Sr₁₂MgGa₆ [No. 204]; DFT (r2SCAN); formation energy per atom -0.27 eV/atom
La3NdO4Se3 [Amm2]; DFT (r2SCAN); formation energy per atom -3.10 eV/atom
K2SrZnBi2 [Pmc21]; r²SCAN+rVV10; formation energy per atom -0.62 eV/atom
Y₃IrPt₂Sn₃ [No. 189]; DFT (r2SCAN); formation energy per atom -1.13 eV/atom
C₁₈H₁₅F₄IrNO [No. 2]; r²SCAN+rVV10; formation energy per atom -0.25 eV/atom
Sc₄CuAg₃ [No. 123]; DFT (r2SCAN); formation energy per atom -0.26 eV/atom
SrSn2 [P63mc]; DFT (r2SCAN); formation energy per atom -0.60 eV/atom
GdCoGa2 [Cmmm]; DFT (r2SCAN); formation energy per atom -0.51 eV/atom
CaMnOsP2 [I-4m2]; DFT (r2SCAN); formation energy per atom -0.78 eV/atom
KEr(SO₄)₂ (potassium erbium double sulfate) [No. 14]; DFT (r2SCAN); formation energy per atom -2.29 eV/atom
SrZn(SeO₃)₂ [No. 14]; DFT (r2SCAN); formation energy per atom -1.63 eV/atom
Sc₅NiIr₄ [No. 123]; DFT (r2SCAN); formation energy per atom -0.99 eV/atom